First-principles data

Compound	Space group	System	Functional	Remark	Result
(110)-oriented tetragonal Al₅Ni₂Pt₂Ru surface	P4mm, No. 99	4.2 Å thick film	HSEsol+SOC	doubtful: it includes the strain energy of another functional's geometry	surface formation energy 1.91 J/m^2
triclinic As₃In₄Sb	P1, No. 1	neutral In vacancy (site 5 of 5), 32-site supercell, all Δμ = 0 relative to the elemental phases	MACE-MPA-0 (machine-learned potential)	-	defect formation energy 1.96 eV
La8As3PS4	R-3m	Te substituting for S (site 2 of 2), 1 in 8	r2SCAN	-	substitutional energy 1.54 eV
Gadox (gadolinium oxysulphide)	-	(10-11)-oriented surface, 8.9 Å thick film	PBEsol	-	valence band maximum below the vacuum level 2.03 eV
(001)-oriented orthorhombic AsCdNa surface	Pnma, No. 62	8.0 Å thick film	HSE06	-	calculated VBM–CBM gap 0.65 eV
orthorhombic Sc₈Se₅Te₃	Imm2, No. 44	-	OFR2	-	N(E) within ~0.4 eV of E_F 0.613 states/eV per atom
monoclinic AlGaInP₃	Pm, No. 6	neutral antisite In on the Al sublattice (site 2 of 2), calculated in a cell of 24 atoms	DD-RSH-CAM	-	calculated largest gap near E_F 2.196 eV; calculated electronic gap between occupied and empty levels 2.196 eV
CaNi4Sn2	I4/mcm	-	HSE06	-	calculated VBM–CBM gap 0.00 eV